{"formula": "Ag2CdSiS4", "sg": "I-42m, tetragonal", "xc": "r2SCAN", "largest shear thickness coupling k2 [%]": 6.4, "largest clamped film e31f [C/m²]": 0.40, "largest harvesting figure [GPa]": 2.0}
{"formula": "ordered Mg0.5Cd0.5S", "sg": "Pna21, orthorhombic", "xc": "r2SCAN", "largest shear thickness coupling k2 [%]": 6.5, "largest clamped film e31f [C/m²]": 0.48, "largest harvesting figure [GPa]": 3.2}